triclinic Ru2Ni2La2PbSrO12 (P1, no. 1) by r2SCAN → bulk modulus 162 GPa
monoclinic AlCeBO5 (C2/c, no. 15) by r2SCAN → bulk modulus 196 GPa
hexagonal ordered NaCuSe0.5S0.5 (P-6m2, no. 187) by r2SCAN+rVV10 → bulk modulus 50 GPa
ZnNi2O3 (P-3m1) by r2SCAN → bulk modulus 209 GPa
Ta2GaC MAX phase (P63/mmc) by r2SCAN → bulk modulus 211 GPa
RbBaTiNbO6 (R3m) by r2SCAN → bulk modulus 104 GPa
tetragonal GaZnCo4FeSc (I4_1md, no. 109) by PBEsol → bulk modulus 186 GPa
monoclinic AuAgAs2Te2 (P2_1, no. 4) by r2SCAN+rVV10 → bulk modulus 33 GPa